Task: estimate the SG4 result for Ag2 S2 Si1 Te2 Zn1 (Cm, #8) (remark: doubtful: it includes the strain energy of another functional's geometry).
Answer: energy difference ΔE with respect to the Fmm2 ordered configuration -18.70 meV atom⁻¹

Task: estimate the DFT (LDA) result for Ga1 Ge1 Mn6 (P-6m2, #187).
Answer: average DOS within approximately ±0.2 eV of the Fermi level 1.699 states/eV per atom, near-EF spin polarization -16.50 % and largest atomic spin magnetic moment 2.357 Bohr magnetons

Q: What does DFT-r2SCAN give for C4 Hf2 V1 W1 (C2/m, #12)?
A: The formation energy per atom is -0.71 eV/atom.

Task: estimate the HSE06+BSE result for B2 Ba2 Cd1 O6 (R-3m, #166).
Answer: real part of the complex refractive index at 589 nm with excitonic effects 1.933